| Crystal | Symmetry | Method | Energy of formation [eV per atom] |
|---|---|---|---|
| Mg2OTe | P4/nmm | r2SCAN meta-GGA | -1.87 |
| ScHfOs2 | Fm-3m | r2SCAN meta-GGA | -0.61 |